r2SCAN predicts that BN [No. 186] (wurtzite structure, in tension along [2-1-10], other stresses relaxed) has a distance between the B-N neighbours that the load stretches most (at 0% tensile strain) of 1.561 Å, a distance between the B-N neighbours that the load stretches most (at 1% tensile strain) of 1.570 Å, a distance between the B-N neighbours that the load stretches most (at 2.5% tensile strain) of 1.584 Å, a distance between the B-N neighbours that the load stretches most (at 5% tensile strain) of 1.609 Å, a distance between the B-N neighbours that the load stretches most (at 7.5% tensile strain) of 1.635 Å and a distance between the B-N neighbours that the load stretches most (at 10% tensile strain) of 1.663 Å.

HISS predicts that an oxygen vacancy near the a-Al2O3/β-Ga2O3(-201) interface (5.0 Å into the amorphous Al2O3 from interface 1) (remark: one site in one model; a lower structure may be missing; the same calculation in HSE06 missed its lab check) has a transition level above valence band of β-Ga2O3 (+2/0) of 5.27 eV.